| formula | system | theory | remark | result |
|---|---|---|---|---|
| reaction Al(CH3)2(Cp)* → Al(CH3)2* + (Cp)* on Al-terminated D023-ZrAl3(110) | - | r²SCAN+rVV10//rev-vdW-DF2 | the same calculation in rev-vdW-DF2 missed its lab check; the barrier may be far too high, as the path may not begin at the reactant's lowest pose | activation barrier from the adsorbed reactant 0.48 eV; energy of the transition state relative to the gas-phase reactant -1.11 eV |
| elementary step Rh(acac)(CO)₂* → Rh(acac)(CO)* + CO* on the rhodium (111) surface predosed with 11.4 Al per nm² | 1.57 nm² cell, acac: acetylacetonate | rev-vdW-DF2 | this method missed its lab check on clean surfaces' barriers; the surface itself rearranges; a bond is so stretched that an adsorbate may be little more than its pieces; it may split as it lands; the layer has a lower arrangement that the search missed; the search may have missed a lower arrangement of the layer | activation barrier from the adsorbed reactant 0.72 eV |
| transfer of the cyclo-CCH₂CH₂CHCHCH₂CH₂CH ligand from the Ir adatom of Ir(cyclo-CCH₂CH₂CHCHCH₂CH₂CH)* to the Ir(100) surface | - | RPBE//rev-vdW-DF2 | a much lower path may exist; an earlier saddle may be higher; further bonds break past the saddle | activation barrier from the adsorbed reactant 1.67 eV |
| reaction Ru(dmpd)2* → Ru(CH₃C(CH₂)CHC(CH₂)CH₂)(dmpd)* + H* on Ru(10-15) precovered with 5.9 NH per nm² | 1.69 nm² cell, dmpd: 2,4-dimethylpentadienyl | r²SCAN+rVV10//rev-vdW-DF2 | the same calculation in rev-vdW-DF2 missed its lab check on clean surfaces' barriers; the layer rearranges into a higher form than its reference, and a lower one may exist; the search may have missed a lower arrangement of the layer | activation barrier from the adsorbed reactant 0.46 eV; energy of the transition state relative to the gas-phase reactant -1.74 eV; energy of the transition state less that on the clean surface, both relative to the gas 2.92 eV |
| reaction Si₃H₈* → SiH₃SiH₂* + SiH₃* on Si-terminated NbSi₂(10-12) precovered with 3.9 N(CH₃)₂ per nm² | 1.53 nm² surface supercell | optB88-vdW//rev-vdW-DF2 | the same calculation in rev-vdW-DF2 missed its lab check on clean surfaces' barriers; an adsorbed state may be short-lived; it may split as it lands; the surface itself rearranges; the layer rearranges into a higher form than its reference, and a lower one may exist; only an estimate, as no saddle converged | activation barrier from the adsorbed reactant 1.23 eV |
| Mo(CH₂CHCHCH₂)₃* → Mo(CH₂CHCHCH₂)₂(CH₂CHCCH₂)* + H* on Mo(110) precovered with 11.4 H/nm² | 1.75 nm² surface supercell | r²SCAN+rVV10//rev-vdW-DF2 | the same calculation in rev-vdW-DF2 missed its lab check on clean surfaces' barriers | activation barrier from the adsorbed reactant 0.61 eV; energy of the transition state relative to the gas-phase reactant -3.13 eV |
| reaction Ni(acac)* → Ni* + acac* on Al-terminated Ni2Al3(10-11) | acac: acetylacetonate | RPBE//rev-vdW-DF2 | the barrier may be too low, as DFT didn't follow the whole path; the barrier may be far too high, as the path may not begin at the reactant's lowest pose; an earlier saddle may be higher | activation barrier from the adsorbed reactant 0.68 eV |
| the reaction Ni(dmap)2* → Ni(dmap)* + dmap* on Al-terminated NiAl(100) | dmap: 1-dimethylamino-2-propoxide | RPBE//rev-vdW-DF2 | a bond is so stretched that an adsorbate may be little more than its pieces | activation barrier from the adsorbed reactant 0.11 eV |
| the reaction CH2CH* → CH2C* + H* on Si/Ti-terminated Ti5Si3(0001) | - | optB88-vdW//rev-vdW-DF2 | the same calculation in rev-vdW-DF2 missed its lab check; the program warned about an electronic state | activation barrier from the adsorbed reactant 0.76 eV |
| reaction Ti(CH3CH(CH3)O)4* → Ti(CH3CH(CH2)O)(CH3CH(CH3)O)3* + H* on Si/Ti-terminated C54-TiSi2(131) (axes a < b < c) | - | r²SCAN+rVV10//rev-vdW-DF2 | the same calculation in rev-vdW-DF2 missed its lab check | activation barrier from the adsorbed reactant 1.42 eV; energy of the transition state relative to the gas-phase reactant -2.58 eV |
| decomposition of adsorbed SiH₃N(CH₃)₂ to adsorbed SiH₂N(CH₃)₂ and adsorbed H on silicon-terminated Mo₃Si(110) with 8.9 preadsorbed silicon atoms per square nanometer | 1.35 nm² surface supercell | optB88-vdW//rev-vdW-DF2 | the same calculation in rev-vdW-DF2 missed its lab check on clean surfaces' barriers | activation barrier from the adsorbed reactant 0.53 eV; energy of the transition state relative to the gas-phase reactant -0.39 eV |